Simulation summary

CsKOsO$_{4}$ (space group I-4), on the lattice of CsRbOsO4 by HSE06 → lowest optical phonon at the zone centre (negative if imaginary) 48.12 cm⁻¹